According to DFT-r2SCAN, Sr₄MnN₄ (#62) has a mean Bader basin volume (Sr) of 19.4 Å³, a mean Bader basin volume (Mn) of 14.9 Å³ and a mean Bader basin volume (N) of 20.6 Å³.
According to DFT-r2SCAN, Mg2AgIn2 (Amm2) has a plasma frequency of 7.77 eV, a rms Fermi velocity of 12.3 ×10⁵ m/s, a resistivity times mean free path of 10.6 ×10⁻¹⁶ Ω m², a lowest plasma frequency of 7.26 eV, a highest plasma frequency of 8.02 eV and a resistivity times mean free path along best axis of 9.98 ×10⁻¹⁶ Ω m².